Relaxed structures from a DFT study of the reaction Si2Cl6* → SiCl2SiCl3* + Cl* on Ni/Si-terminated NiSi(111) precovered with 2.6 PF3 per nm²

They can include metastable forms and reference structures, such as a clean host or a free molecule. Learned potentials proposed many of the starting structures, and made any amorphous part.

A slab (F9Ni42P3Si48), relaxed in rev-vdW-DF2 with the first 51 atoms held:
102
Lattice="12.2077 0 0 -3.6401 9.4845 0 0 0 30" pbc="T T F"
Si 10.925 0.632 6
Si 5.643 3.794 6
Si 0.36 6.955 6
Ni 10.224 2.833 6.214
Ni 4.942 5.995 6.214
Ni -0.341 9.156 6.214
Si 5.426 0.475 6.349
Si 0.144 3.637 6.349
Si 7.069 6.798 6.349
Si 1.746 1.488 6.425
Si 8.671 4.65 6.425
Si 3.389 7.811 6.425
Ni 3.874 2.291 6.56
Ni -1.409 5.453 6.56
Ni 5.516 8.614 6.56
Si 8.455 1.331 6.774
Si 3.172 4.492 6.774
Si -2.11 7.654 6.774
Ni 6.365 2.25 7.511
Ni 1.083 5.412 7.511
Ni 8.008 8.573 7.511
Ni -0.119 1.743 7.78
Ni 6.806 4.905 7.78
Ni 1.523 8.066 7.78
Si 9.998 2.662 8.517
Si 4.716 5.824 8.517
Si -0.567 8.985 8.517
Ni 2.372 1.702 8.731
Ni 9.297 4.863 8.731
Ni 4.015 8.025 8.731
Si 6.102 0.357 8.942
Si 4.499 2.505 8.866
Si 0.82 3.518 8.942
Si -0.783 5.667 8.866
Si 7.745 6.68 8.942
Si 6.142 8.828 8.866
Ni 8.229 1.16 9.077
Ni 2.947 4.321 9.077
Ni -2.336 7.483 9.077
Si 0.603 0.2 9.291
Si 7.528 3.361 9.291
Si 2.246 6.522 9.291
Ni 10.721 1.119 10.028
Ni 5.438 4.28 10.028
Ni 0.156 7.441 10.028
Ni 4.236 0.612 10.296
Ni -1.046 3.773 10.296
Ni 5.879 6.934 10.296
Si 2.147 1.531 11.033
Si 9.072 4.692 11.033
Si 3.789 7.854 11.033
Ni 6.72 0.561 11.216
Ni 1.437 3.723 11.216
Ni 8.362 6.884 11.216
Si 8.864 1.375 11.392
Si 5.164 2.378 11.445
Si 3.582 4.537 11.392
Si -0.119 5.54 11.444
Si -1.701 7.699 11.392
Si 6.806 8.701 11.445
Ni 0.383 0.001 11.564
Ni 7.308 3.163 11.564
Ni 2.025 6.324 11.564
Si -0.322 2.221 11.856
Si 6.603 5.382 11.856
Si 1.32 8.544 11.857
Ni 2.865 0.001 12.582
Ni 9.789 3.162 12.582
Ni 4.507 6.324 12.582
Ni 3.263 2.651 12.796
Ni -2.02 5.813 12.797
Ni 4.905 8.974 12.797
Si 6.545 0.361 13.59
Si 1.264 3.521 13.59
Si 8.188 6.683 13.59
Ni 5.716 2.565 13.657
Ni 0.436 5.726 13.656
Ni 7.359 8.887 13.657
Si 0.922 0.08 13.902
Si 7.846 3.241 13.901
Si 2.565 6.404 13.902
Si 9.447 1.254 13.974
Si 4.164 4.416 13.974
Si -1.118 7.577 13.974
Si 4.131 1.088 14.247
Ni -0.538 1.956 14.197
Si -1.148 4.248 14.243
Ni 6.387 5.118 14.196
Si 5.774 7.411 14.246
Ni 1.105 8.28 14.196
P -0.477 2 16.305
P 6.446 5.163 16.305
P 1.161 8.323 16.305
F 0.659 2.836 17.014
F 7.575 6.009 17.015
F 2.291 9.166 17.017
F 11.948 0.637 17.072
F 6.675 3.803 17.071
F 1.385 6.962 17.071
F 10.506 2.521 17.159
F 5.216 5.674 17.157
F -0.068 8.837 17.156
